Calculations on C9H5N (P-1, triclinic) (under biaxial strain of +1.5% in the (001) plane, other dimensions fixed) with r²SCAN+rVV10 yield an electron effective mass of 2.14 m₀.